Simulation summary

With r2SCAN+rVV10, we obtain for a surface Mo atom (bonded to O and 10 Mo, and to O and C of the adsorbate; 1.1 Å below the adsorbate-free surface's top heavy atom; one of 2 alike) beside intact adsorbed tricarbonyl(2,3-dimethylbutadiene)ruthenium on Mo(110)-(2×1) with 0.5 ML of O in threefold hollow sites (at a coverage of 0.89/nm²) (remark: at best metastable, as a reacted form is lower) a length of the Mo–O bond of 2.11 Å, a smallest bond length d(Mo–Mo) of 2.64 Å, an upper end of the Mo–Mo bond-length range of 3.19 Å, a Mo(surface)-O(adsorbate) bond distance of 2.21 Å and a Mo(surface)-C(adsorbate) bond distance of 2.25 Å.